With MN15-L, we obtain for MgCd3O4 (Pmmm) a theoretical band gap of 0.4 eV.

With DFT-r2SCAN, we obtain for Rb2PbHfSe4 (P1) an energy of formation of -1.3 eV/atom.

Calculations on HfPt2S2Se4 (P3m1) with HSE06+D3 yield a theoretical smallest direct gap of 1.553 eV.

Calculations on BaMg2Si2O7 (C2/c) (-1% uniaxial strain along [100]) with DFT-HSE06 yield a theoretical smallest direct gap of 6.603 eV.

With DFT-PBEsol, we obtain for Au8Pb2Sb (C2/m) a volume of 20 Å³/atom.

Calculations on FeCu7 (Fm-3m) with DFT (LDA) (remark: not the ground state) yield a density of states within about 0.2 eV of the Fermi level of 0.927 states/eV per atom, a spin polarisation near the Fermi level of -72.13 % and a largest spin moment on one atom of 2.325 μB.

Calculations on Co2Pd3Fe (Pmm2) with AM05 yield a theoretical band gap of 0.0 eV.

With DFT-PBEsol, we obtain for cesium lead tribromide (CsPbBr3) (I4/mcm) an energy relative to the Pm-3m structure of -13.16 meV/atom.

Calculations on Ti5Ru3 (P4/mmm) (+2.4% biaxial strain in the (100) plane) with PET-OMat-S (machine-learned potential) yield a volume of 16 Å³/atom.

With optB88-vdW, we obtain for full-Heusler TiRu2Si (+1% axial strain in the [110] direction) a density of states within about 0.2 eV of the Fermi level of 0.026 states/eV per atom, an energy relative to the unstrained cell of 1.275 meV/atom and a uniaxial stress, positive in tension of 2.941 GPa.

Calculations on Cr2Pt9Cu (P4/mmm) with DFT-PBEsol yield a density of states within about 0.4 eV of the Fermi level of 1.109 states/eV per atom, a spin polarisation near the Fermi level of 36.29 % and a largest spin moment on one atom of 2.460 μB.

With DFT-r2SCAN, we obtain for Ag7Au (C2/m) an elastic Debye temperature of 212.9 K.